DFT results

Within r²SCAN+rVV10 and r²SCAN, In4AsP3 in P-43m is found to have a strongest Raman line of 301 cm-1, a strongest Raman line percent of area of 53, a strongest Raman line efficiency of 1300 ×10⁻⁹ per cm per sr, a total Raman efficiency of 2500 ×10⁻⁹ per cm per sr and a mean electronic permittivity of 10.25. Within r²SCAN + SOC, holes in AgAlSnSe4 in I-4 is found to have a Seebeck coefficient at 300 K (doping 1e+18 per cm³) of 466 μV/K, a Seebeck coefficient at 300 K (doping 1e+19 per cm³) of 285 μV/K, a Seebeck coefficient at 300 K (doping 1e+20 per cm³) of 176 μV/K and a Seebeck coefficient at 300 K (doping 1e+21 per cm³) of 126 μV/K.